{"formula": "NiCdO2", "sg": "R-3m", "case": "biaxial ε_∥ = -1.2%, (0001) plane", "xc": "DFT-PBE", "unit cell dimension a [Å]": 3.134, "lattice parameter c [Å]": 15.86, "density [g/cm^3]": 7.502, "average nearest-neighbor distance ⟨d_NN⟩ [Å]": 2.188, "shortest center-to-vertex distance in the Ni coordination polyhedron [Å]": 2.129, "first-shell Ni bond distance (max.) [Å]": 2.129}
{"formula": "h-scandium mononitride", "case": "-3% [0001] uniaxial strain", "xc": "revPBE+D3(BJ)-ATM", "softest optical mode frequency at q = 0 (negative if unstable) [cm-1]": 285.3}
{"formula": "ZnCd7Se8", "sg": "P3m1", "xc": "DFT-PBE", "calculated VBM–CBM gap [eV]": 0.51}
{"formula": "HgZnSSe", "sg": "R3m", "case": "+1% biaxial strain parallel to (0001), zero out-of-plane strain", "xc": "DFT-PBEsol", "average nearest-neighbor distance ⟨d_NN⟩ [Å]": 2.418, "shortest center-to-vertex distance in the Hg coordination polyhedron [Å]": 2.551, "first-shell Hg bond distance (max.) [Å]": 2.648}
{"formula": "CdPbSSe", "sg": "R3m", "case": "biaxial ε_∥ = +3%, (0001) plane", "xc": "rev-vdW-DF2", "hole effective mass (harmonic mean over directions) [m_0]": 0.551, "strain energy per atom [meV per atom]": 12.27, "mean in-plane normal stress in the tension-positive convention [GPa]": 2.659}
{"formula": "Sn2AuCu5", "sg": "Amm2", "xc": "DFT-PBE", "remark": "doubtful: it includes the strain energy of another functional's geometry", "formation enthalpy [eV per atom]": 0.01}
{"formula": "Fe3Mn5", "sg": "I4/mmm", "xc": "DFT-PBEsol", "remark": "doubtful", "volume per atom [A^3/atom]": 10.1}
{"formula": "Si3C2Ge", "sg": "Cm", "case": "biaxial ε_∥ = -0.75%, (001) plane", "xc": "DFT-PBEsol", "electronic density of states near the Fermi level (within about 0.4 eV) [states/eV per atom]": 0.181, "strain energy per atom [meV per atom]": 1.097, "mean in-plane normal stress in the tension-positive convention [GPa]": -1.423}
{"formula": "B5NP2As2", "sg": "R3m", "xc": "PET-MAD-S 1.6 (machine-learned potential)", "softest optical mode frequency at q = 0 (negative if unstable) [cm-1]": 117.6}
{"formula": "HfMoSe5", "sg": "I4mm", "case": "at 3 GPa", "xc": "WC", "electronic density of states near the Fermi level (within about 0.2 eV) [states/eV per atom]": 0.603}
{"formula": "GaInY2O6", "sg": "P-6m2", "case": "biaxial ε_∥ = -0.5%, (10-10) plane", "xc": "SevenNet-0 (machine-learned potential)", "volume per atom [A^3/atom]": 13.7}
{"formula": "TiVO4", "sg": "Pnc2", "xc": "LDA+U", "net spin moment [Bohr magnetons per atom]": 0.17}
{"formula": "Zn5Cd2MgTe8", "sg": "P3m1", "xc": "SevenNet-0 (machine-learned potential)", "bulk modulus [GPa]": 40}
{"formula": "In2GaAlN4", "sg": "Cm", "case": "+2% biaxial strain in the (001) plane", "xc": "DFT-PBE", "strain energy per atom [meV per atom]": 8.155, "mean in-plane normal stress in the tension-positive convention [GPa]": 4.847}
{"formula": "SnGeSi10", "sg": "Cm", "xc": "DFT-r2SCAN", "calculated VBM–CBM gap [eV]": 0.64}
{"formula": "HfNbTi2O8", "sg": "Cm", "case": "+1.6% biaxial strain in the (100) plane", "xc": "DFT-r2SCAN", "remark": "doubtful", "electronic density of states near the Fermi level (within about 0.4 eV) [states/eV per atom]": 0.266}
{"formula": "VTaSiGe", "sg": "Pmm2", "xc": "BLYP", "electronic density of states near the Fermi level (within about 0.2 eV) [states/eV per atom]": 0.549}
{"formula": "HgCd2Mg2Se5", "sg": "P3m1", "xc": "PET-MAD-S 1.6 (machine-learned potential)", "remark": "without LO-TO splitting", "highest Γ-point phonon frequency [cm-1]": 313}
{"formula": "BiBa4Sb", "sg": "I4mm", "case": "biaxial ε_∥ = -0.8%, (001) plane", "xc": "DFT-PBE", "unit cell dimension a [Å]": 5.288, "lattice parameter c [Å]": 19.25, "density [g/cm^3]": 5.430, "average nearest-neighbor distance ⟨d_NN⟩ [Å]": 3.608, "shortest center-to-vertex distance in the Sb coordination polyhedron [Å]": 3.572, "first-shell Sb bond distance (max.) [Å]": 3.842}
{"formula": "GeSnO4", "sg": "P321", "xc": "DFT-PBEsol", "formation enthalpy [eV per atom]": -1.43}
{"formula": "WSSe", "sg": "P-3m1", "case": "-0.75% uniaxial strain along [11-20]", "xc": "optB88-vdW", "softest optical mode frequency at q = 0 (negative if unstable) [cm-1]": 22.98}
{"formula": "InSc3YN5", "sg": "Cm", "case": "biaxial ε_∥ = -1.5%, (010) plane", "xc": "DFT-PBEsol", "volume per atom [A^3/atom]": 11.8}
{"formula": "BaSrHfSnO6", "sg": "P42/mmc", "xc": "MACE-MPA-0 (machine-learned potential)", "remark": "without LO-TO splitting", "highest Γ-point phonon frequency [cm-1]": 761}
{"formula": "MnNi6Se8", "sg": "Fm-3m", "xc": "DFT-PBE", "electronic density of states near the Fermi level (within about 0.4 eV) [states/eV per atom]": 0.756, "spin polarization near E_F [%]": -1.24}